rutile germania (P4_2/mnm, tetragonal), Mn-for-Ge substitution (Mn(Ge)), charge 0, spin 3/2, about D2h symmetry, nucleus: Ge with 6 O at 1.87 to 1.91 Å, 3.43 Å from the atom with the most spin, mean of 4 alike by HSE06 (remark: the isotropic part lacks core polarization) -> a_iso(⁷³Ge) -0.90 MHz, ⁷³Ge axial hyperfine parameter b (defined by A∥ = a + 2b) -0.09 MHz
germanium, N–Al defect pair (N(Ge)–Al(Ge)), at the measured lattice, charge -1, spin 1/2, about Cs symmetry, nucleus: Ge with 3 Ge at 2.45 to 2.46 Å, with the most spin by DD-PBE0 on HSE06 geometries (remark: this charge is never the stable one; the isotropic part lacks core polarization) -> a_iso(⁷³Ge) -161 MHz, ⁷³Ge axial hyperfine parameter b (defined by A∥ = a + 2b) -16.3 MHz
bixbyite indium(III) oxide (Ia-3, cubic), Mg–Ge defect pair (Mg(In)–Ge(In)), charge +1, spin 1/2, on the In site with 6 O at a mean 2.18 Å and the In site with 6 O at a mean 2.19 Å, about C1 symmetry, nucleus: Ge with 6 O at 1.91 to 1.98 Å, part of the defect, 5.12 Å from the atom with the most spin by PBEsol on HSE06 geometries (remark: a lower, rearranged state exists; the isotropic part lacks core polarization) -> a_iso(⁷³Ge) 0.35 MHz, ⁷³Ge axial hyperfine parameter b (defined by A∥ = a + 2b) -0.02 MHz
zinc-blende SiGe (F-43m), Pd on Si's site, an ordered alloy, charge -1, spin 1/2, about C1 symmetry, nucleus: Ge with 4 Si at 2.40 Å, 5.96 Å from the atom with the most spin by r2SCAN on HSE06 geometries (remark: not the lowest state that a search found; the ground state is unsure; sensitive to the k-mesh; the isotropic part lacks core polarization) -> a_iso(⁷³Ge) -16.9 MHz, ⁷³Ge axial hyperfine parameter b (defined by A∥ = a + 2b) -1.53 MHz
cubic yttria (Ia-3, cubic), N–Ge defect pair (N(O)–Ge(Y)), charge +1, spin 1/2, on the Y site with 6 O at a mean 2.28 Å, about C1 symmetry, nucleus: Ge with 3 O at 1.82 to 1.83 Å and 1 N at 1.86 Å, part of the defect, 1.86 Å from the atom with the most spin by HSE06 (remark: the isotropic part lacks core polarization) -> a_iso(⁷³Ge) 24.1 MHz, ⁷³Ge axial hyperfine parameter b (defined by A∥ = a + 2b) 0.46 MHz
gallium(III) nitride, Ge–Fe defect pair (Ge(Ga)–Fe(Ga)), charge 0, spin 2, about C1 symmetry, nucleus: Ge with 4 N at 1.83 to 1.89 Å, part of the defect, 3.22 Å from the atom with the most spin by HSE06 (remark: the isotropic part lacks core polarization) -> a_iso(⁷³Ge) 0.10 MHz, ⁷³Ge axial hyperfine parameter b (defined by A∥ = a + 2b) -0.06 MHz
baddeleyite (zirconium dioxide), Ge–Ge defect pair (Ge(Zr)–Ge(Zr)), charge -1, spin 1/2, about C1 symmetry, nucleus: Ge with 5 O at 1.85 to 1.97 Å, part of the defect, 4.15 Å from the atom with the most spin by PBEsol on HSE06 geometries (remark: this charge is never the stable one; the isotropic part lacks core polarization) -> a_iso(⁷³Ge) -4.44 MHz, ⁷³Ge axial hyperfine parameter b (defined by A∥ = a + 2b) -0.06 MHz